First-principles data

r²SCAN gives the (001) surface of monoclinic Ca2GaNSn (No. 11) a work function Φ of 2.74 eV.

r²SCAN predicts that the (012) surface of monoclinic GaNSnSr2 (No. 11) has a work function Φ of 3.19 eV.

r²SCAN predicts that the (01-12) surface of rhombohedral TeY2Zn2 (No. 166) has a work function Φ of 3.66 eV.

r²SCAN predicts that the (211) surface of cubic CoTcZr2 (No. 225) has a work function Φ of 3.53 eV.